Calculated properties

r²SCAN ΔSCF predicts that a pair made of substitutional B on the Be site and an O vacancy in wurtzite beryllium oxide [No. 186] (charge +1, atom: O with 1 B at 1.53 Å and 3 Be at 1.71 to 1.74 Å, 1.5 Å from the defect) (remark: such values missed their lab check) has a binding-energy shift of the O 1s photoemission peak from its position in the defect-free material of 1.21 eV, an initial-state O 1s binding-energy shift with respect to the pristine crystal of 1.56 eV and a final-state term of the O 1s CLS (referenced to the defect-free bulk) of -0.35 eV.
r²SCAN ΔSCF predicts that the O atom (of those within 4 Å) whose 1s level changes most at an O vacancy (charge 0) in amorphous InZnO_x (In/Zn = 5/1) (remark: not checked against measurements; a learned potential made the glass; most sites may ionize in a larger cell; some sites aren't minima in HSE06; some sites include a lasting rearrangement of the glass) has a mean O 1s binding-energy shift of the 8 sites coordinated by 3 In and 1 Zn, referenced to the mean for O in the defect-free film of 0.30 eV and an O 1s XPS binding-energy shift from the element's average in the defect-free film (mean over the 4 sites 4-fold coordinated by In) of 0.21 eV.
r²SCAN ΔSCF on r²SCAN+rVV10 geometries predicts that an O atom (bonded to C; O-C 1.17 Å; one of 2 alike) of intact adsorbed Mo(CO)6 on bare Pd(111) (coverage 0.95 per nm²) (remark: not checked against measurements; at best metastable, as a reacted form is lower) has a core-level shift (CLS) of O 1s, after addition of the surface's pre-adsorption work function, with respect to O bound to C in the free hexacarbonylmolybdenum(0) molecule of -3.19 eV, an initial-state part of the O 1s shift (relative to O bonded to C in gaseous hexacarbonylmolybdenum, after adding the adsorbate-free surface's work function) of -0.60 eV and a final-state (screening) part of the O 1s shift (relative to O bonded to C in gaseous hexacarbonylmolybdenum, after adding the adsorbate-free surface's work function) of -2.59 eV.
r²SCAN ΔSCF on HSE06 geometries gives an O atom (bonded to 3 Al at 1.76 to 1.82 Å; 2.6 Å from the defect's centre; 2.9 Å into the amorphous Al2O3 from the interface) at an O vacancy (charge 0; 5.2 Å into the amorphous Al2O3 from the interface) in a stack of amorphous SiO₂ capped with amorphous Al₂O₃ (remark: atoms' shifts narrowly missed their lab check; one small model of the interface) an E_B − ⟨E_B⟩ for O 1s (average taken inside the amorphous Al₂O₃ without the defect) of 0.62 eV.
HSE06 ΔSCF on r²SCAN geometries gives the O atom (of those within 4 Å) whose 1s level changes most at an O vacancy holding one H (charge +1) in amorphous mixed oxide of indium, gallium and zinc in the atomic proportions 4:1:1 (remark: not checked against measurements; a learned potential made the glass; without the cell's charged background, about 0.2 eV higher per unit of positive charge; some sites include a lasting rearrangement of the glass) an O 1s XPS binding-energy shift from the element's average in the defect-free film (mean over the 4 sites 4-fold coordinated by In) of 0.20 eV.
r²SCAN ΔSCF gives a pair made of substitutional Si on the La site and an O vacancy in A-lanthanum oxide (charge +3, on the O site with 6 La at 2.73 Å and the O site with 4 La at 2.37 to 2.45 Å, atom: O with 1 Si at 1.66 Å and 3 La at 2.57 to 3.16 Å, 1.7 Å from the defect) (remark: such values missed their lab check) an O 1s binding energy shift with respect to the corresponding site in the pristine bulk of 1.37 eV, an O 1s binding energy minus its site-averaged value in the defect-free lattice of 1.50 eV, an O 1s BE shift due to initial-state effects, relative to the same lattice site in the pristine bulk of 0.82 eV and a final-state contribution to the O 1s core-level shift relative to the same site in the perfect crystal of 0.55 eV.
r²SCAN ΔSCF gives an O atom (neighbours Zn at 1.85 Å (which has 3 O), Zn at 1.94 Å (4 O), Zn at 1.99 Å (5 O), Zn at 2.48 Å (5 O)) in amorphous Ga-Zn oxide (Ga:Zn = 1:2) (defect-free, quenched sample 4) (remark: not checked against measurements; a learned potential made the glass) an O 1s XPS binding energy shift vs. the mean over O atoms in the defect-free film of -0.22 eV.
HSE06 ΔSCF on r²SCAN geometries predicts that a pair made of substitutional C on the O site and substitutional Zn on the In site in bixbyite indium oxide [No. 206] (charge +3, on the In site with 6 O at 2.13 to 2.23 Å, atom: O with 1 C at 1.29 Å and 2 In at 2.28 to 2.35 Å, 1.3 Å from the defect) (remark: such values missed their lab check) has a binding-energy shift of the O 1s photoemission peak from its position in the defect-free material of 3.43 eV.
HSE06 ΔSCF on r²SCAN geometries gives a pair made of substitutional Si on the Y site and a H interstitial in C-type yttrium oxide (charge 0, on the Y site with 6 O at 2.28 Å, atom: O with 1 Si at 1.68 Å and 3 Y at 2.40 to 2.55 Å, 1.7 Å from the defect) (remark: such values missed their lab check) a binding-energy shift of the O 1s photoemission peak from its position in the defect-free material of 1.36 eV.
LAK ΔSCF on r²SCAN geometries predicts that an O atom (neighbours Ga at 1.83 Å (which has 4 O), Ga at 1.88 Å (4 O), Ga at 1.90 Å (4 O); 3.55 Å from the defect) at an O vacancy with one H 3.9 Å away (charge +1; as H on metal; the missing O was bonded to 3 Ga; the metals nearest to the vacant site are Ga at 1.8 Å, Ga at 2.1 Å, Ga at 2.4 Å, Ga at 2.9 Å and Ga at 3.2 Å) in amorphous GaZnO_x (Ga/Zn = 5/1) (remark: not checked against measurements; a learned potential made the glass; without the cell's charged background, about 0.2 eV higher per unit of positive charge) has an O 1s XPS binding energy shift vs. the mean over O atoms in the defect-free film of 0.67 eV.
HSE06 ΔSCF on r²SCAN+rVV10 geometries predicts that an O atom (bonded to C and Ti, and to Si of the surface; one of 2 alike) of intact adsorbed Ti(OiPr)4 on bare β-Si3N4(0001) (coverage 0.67 per nm²) (remark: not checked against measurements; the surface is metastable, as it has a lower form) has a ΔE_B(O 1s) relative to O bonded to C and Ti in the free TTIP molecule of 2.05 eV.
LAK ΔSCF on r²SCAN geometries gives an O atom (neighbours Ga at 2.00 Å (which has 4 O), In at 2.15 Å (5 O), In at 2.24 Å (6 O), In at 2.39 Å (6 O); 2.19 Å from the defect) at an O vacancy (charge +2; the missing O was bonded to 1 In and 3 Ga; nearest metals Ga at 2.2 Å, Ga at 2.3 Å, Ga at 2.3 Å, In at 2.7 Å and Ga at 3.0 Å) in amorphous InGaO_x (In/Ga = 1/1) (remark: not checked against measurements; a learned potential made the glass; without the cell's charged background, about 0.2 eV higher per unit of positive charge) an O 1s XPS binding energy shift vs. the mean over O atoms in the defect-free film of 0.23 eV.
r²SCAN ΔSCF on HSE06 geometries gives an O atom (bonded to 2 Si at 1.61 to 1.63 Å with an angle of 137°; 4.7 Å from the defect's centre; 5.3 Å into the amorphous SiO2 from the interface at the C face (000-1) of 4H-SiC) at an O vacancy (charge 0; 2.5 Å into the amorphous SiO2 from the interface at the C face (000-1) of 4H-SiC) in a stack of SiO₂/4H-SiC stack with (0001) and (000-1) interfaces (remark: atoms' shifts narrowly missed their lab check; one small model of the interface) a ΔE_B(O 1s) relative to the same atom in the defect-free system of -0.04 eV.
HSE06 ΔSCF on r²SCAN geometries gives an O atom (neighbours Ga at 1.80 Å (which has 5 O), In at 2.03 Å (6 O), In at 2.11 Å (6 O); 3.92 Å from the defect) at an O vacancy (charge 0; the missing O was bonded to 1 In, 1 Ga and 2 Zn; nearest metals Ga at 1.3 Å, Zn at 1.8 Å, Zn at 1.9 Å, In at 2.4 Å and In at 3.3 Å) in amorphous mixed oxide of indium, gallium and zinc in the atomic proportions 2:3:1 (remark: not checked against measurements; a learned potential made the glass) an O 1s XPS binding energy shift vs. the mean over O atoms in the defect-free film of -1.08 eV.
LAK ΔSCF on r²SCAN geometries gives an O atom (bonded to 3 Al at 1.75 to 1.94 Å; 2.4 Å from the defect's centre; 3.0 Å into the amorphous Al2O3 from the electrode's outer plane) at an O vacancy (1.2 Å outside the electrode's outer plane) in a stack of metal-insulator-metal stack (amorphous Al₂O₃, Mo(110) electrodes, O excess of 6.2 atoms/nm²) (remark: atoms' shifts narrowly missed their lab check; one small model of the interface; the stack has a lower, rebuilt form; the shift's zero is unsure by a few tenths of an eV) an O 1s core-level shift (CLS) referenced to the average binding energy 3 to 5.5 Å from the metal in amorphous Al₂O₃ with the defect absent of -0.69 eV.
LAK ΔSCF on r²SCAN geometries predicts that an O atom (neighbours Ga at 1.84 Å (which has 4 O), Ga at 1.89 Å (4 O), Ga at 1.95 Å (5 O); 2.39 Å from the defect) at an O vacancy holding one H (charge +1; as H on metal; the missing O was bonded to 4 Ga; nearest metals Ga at 1.9 Å, Ga at 2.2 Å, Ga at 2.3 Å, Ga at 2.5 Å and Ga at 3.3 Å) in amorphous InGaO_x (In/Ga = 1/5) (remark: not checked against measurements; a learned potential made the glass; without the cell's charged background, about 0.2 eV higher per unit of positive charge) has an O 1s XPS binding energy shift vs. the mean over O atoms in the defect-free film of 0.55 eV.